Computed values

MS-B86bl run on D0a NbPt₃ (100), 9.1 Å thin film finished: density of states within about 0.2 eV of the Fermi level = 0.598 states/eV per atom
DFT (PBEsol) run on ZrPd₄Al₃ (10-10) (space group R-3m), 6.3 Å thin film finished: density of states within about 0.2 eV of the Fermi level = 0.567 states/eV per atom
r2SCAN meta-GGA run on Ta₅NbC₆ (space group P-3m1), V(C)⁰ (site 2 of 3), 48 atoms/cell finished: density of states within about 0.4 eV of the Fermi level = 0.320 states/eV per atom
TASK run on Sr₂PtZn₇ (space group P-4m2), Pt(Zn)⁰ (site 1 of 5), 30 atoms/cell finished: density of states within about 0.4 eV of the Fermi level = 0.378 states/eV per atom
HSE06 hybrid DFT run on Sc₄PdNi₂Zn (10-10) (space group R-3m), 5.2 Å thin film finished: work function = 3.33 eV
r2SCAN meta-GGA run on BaZnAl₃ (space group I4mm), Alᵢ⁰, 45 atoms/cell finished: density of states within about 0.4 eV of the Fermi level = 0.295 states/eV per atom
DFT (PBEsol) run on MoWIr2Rh6Ni6 (space group I-42m) finished: density of states within about 0.4 eV of the Fermi level = 1.377 states/eV per atom, spin polarisation near the Fermi level = -2.44 %, largest spin moment on one atom = 0.182 μB, energy of mixing from MoIrRh3Ni3 and WIrRh3Ni3 in the P-4m2 structure = -0.198 meV/atom
MACE-MPA-0 (machine-learned potential) run on BaRuPtO₆ (11-20) (space group P312), 10.5 Å thin film finished: surface energy = 0.74 J/m2
HSE06 hybrid DFT run on TaCoNiAl (space group F-43m) finished: density of states within about 0.4 eV of the Fermi level = 0.646 states/eV per atom
MACE-MPA-0 (machine-learned potential) run on MoNi₅ (space group F-43m), Ti(Mo), on 1 of 4 sublattice sites finished: substitution energy = -1.51 eV
PET-MAD-S 1.6 (machine-learned potential) run on SrMg2InSn (space group I4mm) finished: volume = 28.0 Å³/atom
r2SCAN meta-GGA run on NiZn₆ (space group Cmcm), Cd(Zn) (next to 2 Ni and 7 Zn), on 1 of 24 sublattice sites finished: lattice constant a = 7.307 Å, lattice constant b = 6.474 Å, lattice constant c = 8.355 Å, mean distance from the doped site to its 9 nearest neighbours = 2.804 Å, change in volume per atom = 1.852 %
r2SCAN meta-GGA run on Pd2NiTe4 (space group C2/m) finished: lattice constant a = 12.90 Å, lattice constant b = 4.113 Å, lattice constant c = 6.971 Å, density = 8.328 g/cm³, mean distance to the nearest neighbour = 2.676 Å, β of the conventional cell = 122.6 °
HSE06 hybrid DFT run on In5AlPSb5 (space group P1), neutral In vacancy (site 5 of 5), 36-atom cell finished: theoretical gap between filled and empty levels = 0.000 eV
DFT (PBEsol) run on PdNi3 (space group C2/m), (010) surface, 5.2 Å film finished: work function = 4.66 eV
BLYP run on LaScTa₂O₈ (space group P2) (remark: doubtful) finished: hole mass (harmonic mean over directions) = 3.617 m_e
DD-r2SCANH run on Engel's salt (KMgH₉C₂O₁₀), Oᵢ⁰, 46 atoms/cell (remark: doubtful) finished: theoretical widest gap near the Fermi level = 7.617 eV
r2SCAN meta-GGA run on Mg₂ZrRh (space group P4mm) finished: formation energy = -0.39 eV/atom
DFT (PBEsol) run on MgZrZn₂, thin (110)-oriented layer, thickness of about 9 Å, with substitution of the outermost Mg by Ag finished: density of states within about 0.2 eV of the Fermi level = 0.702 states/eV per atom
DFT (PBEsol) run on Cs₂TiF₄Cl₂ (010) (space group C2/m), 3.4 Å thin film finished: surface energy = 0.13 J/m2
r2SCAN+rVV10 run on YScFe₂CGe₂ (space group Cm), Yᵢ⁰, 28 atoms/cell finished: density of states within about 0.4 eV of the Fermi level = 0.527 states/eV per atom
HISS run on NiAgCu₂In₂ (11-20) (space group P3m1), 4.4 Å thin film (remark: doubtful: it includes the strain energy of another functional's geometry) finished: surface energy = 0.99 J/m2
r2SCAN meta-GGA run on TaTi2O6 (space group P-31m), (11-20) surface, 9.9 Å film finished: ionization potential = 4.34 eV
HSE06 hybrid DFT run on YScN₂ (space group R3m), V(Sc)⁰ (site 2 of 4), 48 atoms/cell (remark: doubtful: the moment doesn't fit the electron count, so bands are partly filled on this k-mesh) finished: theoretical widest gap near the Fermi level = 0.743 eV, theoretical gap between filled and empty levels = 0.000 eV, net spin moment of the cell = 1.5 μB, largest spin moment on one atom = 0.274 μB
WC run on Sr₂NH (10-10) (space group R-3m), 5.4 Å thin film (remark: doubtful: it includes the strain energy of another functional's geometry) finished: surface energy = 0.88 J/m2
HSE06 hybrid DFT run on stannite Cu₂ZnSiTe₄ (space group I-42m), Na(Cu), on 1 of 10 sublattice sites finished: theoretical widest gap near the Fermi level = 1.201 eV, theoretical gap between filled and empty levels = 1.201 eV [lab value: undoped Cu2ZnSiTe4 (tetragonal, I-42m): band gap = 1.47 eV]
r2SCAN+rVV10 run on CuFeCoGe2 (space group Pmma) finished: formation energy = 0.02 eV/atom
PET-MAD-S 1.6 (machine-learned potential) run on lithium niobite (LiNbO₂), Pt(Li), on 1 of 8 sublattice sites finished: substitution energy = 5.85 eV
HSE06+D3 run on IrTe₆I₃ (space group R-3c) finished: lattice constant a = 15.58 Å, lattice constant c = 9.913 Å
DFT (PBEsol) run on HfPd₉Bi₂ (space group P4/mmm), V(Pd)⁰ (site 2 of 4), 24 atoms/cell finished: density of states within about 0.4 eV of the Fermi level = 0.465 states/eV per atom
rVV10 run on Ca₂MnBr₆ (space group C2/m) (remark: doubtful) finished: hole mass (harmonic mean over directions) = 1.691 m_e
BLYP run on Ba₆Mg₂In (100) (space group Fmmm), 12.1 Å thin film finished: theoretical band gap = 0.00 eV